CdHg3Se3Te in R3m / PBEsol0 / calculated widest gap near the Fermi level 0.720 eV / calculated gap between filled and empty levels 0.720 eV
Ca$_3$BSbO$_3$ in #194, O-site Cl (Cl$_{\mathrm{O}}$), 1 out of 18 / LDA (remark: doubtful) / net spin moment of the cell 0.000 μB / largest spin moment on one atom 0.000 μB
2H-silicon carbide, Si-site Sn (Sn$_{\mathrm{Si}}$), 1 out of 24 / MGGAC / onset of strong absorption (10 per μm) 5.578 eV / reflectance at 589 nm 18.80 % / refractive index at 589 nm 2.531 / extinction coefficient at 589 nm 0.000 / refractive index at 193 nm 3.873 / extinction coefficient at 193 nm 0.747
Zr10CrSb4As in C2, neutral As-on-Sb antisite, 32-atom cell / MGGAC / density of states within about 0.4 eV of the Fermi level 0.775 states/eV per atom
Sc$_4$GaGeC$_2$ in #187 / r2SCAN / energy of formation -0.73 eV/atom
Mg$_2$TaN$_3$ in #15, (110) surface, 5.0 Å thin film / PBEsol / ionization energy 4.50 eV
WZnAl$_2$ in #119, W-site Ta (Ta$_{\mathrm{W}}$), 1 out of 9 / PBEsol / substitution energy -0.29 eV
MnFe$_2$Ni in #99 / PET-OMat-S (machine-learned potential) / elastic constant C44 139.6 GPa / Poisson's ratio (Hill average) 0.116 / longitudinal speed of sound in a polycrystal 4.931 km/s / transverse speed of sound in a polycrystal 3.251 km/s / elastic Debye temperature 479.6 K
L12 ScIr$_3$ in #221, neutral Sc-site vacancy (V$_{\mathrm{Sc}}$), supercell of 32 atoms, under scandium-rich conditions / HSE06 (remark: doubtful: it includes the strain energy of another functional's geometry) / defect formation energy 5.58 eV
SiSn in #6, Sn-site Bi (Bi$_{\mathrm{Sn}}$) (site 3 of 6), 1 out of 12 / MACE-MPA-0 (machine-learned potential) / substitution energy 0.45 eV
GeSb$_2$Se$_2$Te$_2$ in #8 / r2SCAN+rVV10 / lattice constant a 7.130 Å / lattice constant b 4.115 Å / lattice constant c 27.30 Å
Ti$_3$W in #63, (001) surface, 8.8 Å thin film / PBEsol / density of states within about 0.2 eV of the Fermi level 1.505 states/eV per atom
YFe$_2$BSi in #107, neutral B-site vacancy (V$_{\mathrm{B}}$), 25-site supercell / PBEsol (remark: doubtful: it relaxed to a cell whose proportions differ from the given one's by over 8%) / density of states within about 0.4 eV of the Fermi level 0.865 states/eV per atom / spin polarisation near the Fermi level -26.05 % / net spin moment of the cell 8.146 μB / largest spin moment on one atom 1.539 μB
V$_2$SiN$_2$S$_2$ in #187, (11$\bar{2}$0) surface, 7.5 Å thin film / PBEsol / surface energy 1.76 J/m2
Mn$_2$Fe in #15, (001) surface, 9.8 Å thin film / r2SCAN / density of states within about 0.2 eV of the Fermi level 1.244 states/eV per atom
Rb2CaSn2Se4 in C2/m, (010) surface, 8.3 Å film / PBEsol / calculated smallest direct gap 1.172 eV
CaMg$_5$Pt$_6$ in #65, (010) surface, 6.4 Å thin film / r2SCAN / work function 4.22 eV
Ir$_2$Pd$_2$CoNi$_3$Si$_4$ in #42 / r2SCAN / transverse speed of sound in a polycrystal 2.684 km/s / elastic Debye temperature 389.1 K
LaY$_5$Al$_4$ in #123, (110) surface, 10.0 Å thin film / r2SCAN+rVV10 / surface energy 1.20 J/m2
BaScZn$_2$ in #123 / PET-OMAD-S (machine-learned potential) / shear modulus (Hill average) 21.81 GPa / Young's modulus (Hill average) 55.94 GPa / elastic constant C11 55.40 GPa / elastic constant C12 35.50 GPa / elastic constant C13 30.95 GPa / elastic constant C33 84.11 GPa
MgTiN2 in R-3m, (10-10) surface, 4.3 Å film / r2SCAN+D3(BJ) / surface energy 3.37 J/m2
Ba$_2$PtPd in #11, (010) surface, 9.2 Å thin film / LDA / calculated band gap 0.00 eV
K$_3$InF$_4$ in #160 / PBEsol / energy of formation -2.43 eV/atom
Cs$_2$Rb$_2$OAt$_2$ in #139, (100) surface, 5.7 Å thin film / r2SCAN / surface energy 0.15 J/m2
TbTlSe$_2$ in #166 / PBEsol+U+SOC / net moment 1.48 μB/atom
TlHfS$_2$F in #11, (010) surface, 7.3 Å thin film / HSE12 (remark: doubtful: it includes the strain energy of another functional's geometry) / surface energy 0.41 J/m2
GaS in C2/m, sheet, 2 layers / LDA / hole mass (harmonic mean over directions) 1.665 m_e
MgHf2Ga9 in P4/mmm / MS1 / density of states within about 0.4 eV of the Fermi level 0.370 states/eV per atom
NbW3S3Se5 in P3m1, Cl substituting for S (site 1 of 3), 1 in 9 / r2SCAN+D3(BJ) / lattice constant a 3.291 Å / lattice constant c 25.25 Å / mean distance from the doped site to its 3 nearest neighbours 2.521 Å / change in volume per atom -0.565 %
AgSn$_2$As$_3$ in #9, (010) surface, 19.2 Å thin film / HISS / calculated smallest direct gap 0.337 eV
UCrC$_2$ in #62, C-site Si (Si$_{\mathrm{C}}$) (6-fold site), 1 out of 16 / HSE06 / density of states within about 0.4 eV of the Fermi level 0.489 states/eV per atom
AuCuSi in #216 / SevenNet-0 (machine-learned potential) / longitudinal speed of sound in a polycrystal 3.451 km/s / transverse speed of sound in a polycrystal 1.029 km/s / elastic Debye temperature 138.5 K